Ga2AlN3 (Pm), neutral N vacancy (site 4 of 6), 48-atom cell
functional: HSE
average outward relaxation of the first-neighbor shell around the defect: -0.015 Å
maximum host-atom displacement: 0.056 Å